First-principles data

Mo3AsP2 in R32 | SCAN (remark: doubtful: it includes the strain energy of another functional's geometry) | formation energy -0.50 eV/atom
yttrium zirconium bismuth antimonide Y2Zr2BiSb in Cmcm, #63 | DFT-PBEsol | mean atomic volume 25.0 A^3/atom
MoAl4 intermetallic in Cm, #8, Mo-site Ag (11-fold site), 1 in every 6 substituted | r²SCAN+SOC | substitution energy E_sub 1.54 eV
pyrite-type FeTe2, (0 0 1) slab, film 15.4 angstroms in thickness | DFT-PBEsol | surface energy σ 0.98 J/m^2
Ba4Ni4SiGe7 in Cm, #8 | DFT-HSE06 | mean density of states in a window of roughly ±0.4 eV centred on EF 0.448 states/eV per atom | energy of mixing ΔE_mix (reference states: BaNiGe2 and BaNiSi2, both in space group Cmcm) 6.704 meV/atom
Cs2SnCl3Br in I4mm, #107, Sn-site In, 1 in every 5 substituted | r²SCANh | total magnetic moment per cell 1 Bohr magnetons | largest single-site spin moment (m_max) 0.393 Bohr magnetons
TiGaAl in I41/amd | DFT-r2SCAN | length of lattice vector a 3.937 Å | unit cell dimension c 24.11 Å | theoretical density 5.138 g/cc | mean nearest-neighbour distance 2.684 Å | shortest interatomic distance 2.669 Å
plutonium silicide PuSi2 in P6/mmm, #191 | PBEsol+SOC (remark: not the ground state) | mean density of states in a window of roughly ±0.4 eV centred on EF 1.650 states/eV per atom | largest single-site spin moment (m_max) 4.271 Bohr magnetons | largest magnitude of the atomic orbital moment μL 2.301 Bohr magnetons
thorium carbide ThC, film with its surfaces parallel to the (001) planes, thickness ≈ 8 Å, Y substituted for the outermost Th | DFT-HSE06 | calculated energy band gap 0.00 eV
W2Nb2VCr3C6 in Pm, #6 | DFT-r2SCAN | theoretical density 9.465 g/cc | mean nearest-neighbour distance 2.046 Å | length of lattice vector a 5.147 Å | cell length b 2.968 Å | unit cell dimension c 9.693 Å | β (conventional cell) 99.48 °
Pt3S3TeSe2 in Cm, #8 | r²SCAN+D3(BJ) | mean atomic volume 20.9 A^3/atom
NaSbSeS in P2/m, #10 | TASK | energy at which optical absorption first reaches 10 per micrometre 2.484 eV | reflectance (589 nm) 30.87 % | real refractive index (589 nm) 3.498 | k at 589 nm 0.080 | real refractive index (193 nm) 1.084 | k at 193 nm 2.203
Na2MgIrO4 in P2/m, N substituting for O (6-fold site), 12.5% N | DFT-HSE06 | total magnetic moment per cell 3 Bohr magnetons | largest single-site spin moment (m_max) 0.759 Bohr magnetons
Ir3Co4 intermetallic in I4/mmm, #139 | r²SCAN+rVV10 | net spin moment 1.30 μ_B/atom
magnesium hafnium antimonide MgHfSb in P4/nmm, #129, (0 0 1) slab, film 14.7 angstroms in thickness | DFT-r2SCAN | calculated energy band gap 0.00 eV
Al4P3As in P3m1, #156 | DFT (LDA) | CBM effective mass 0.33 m_e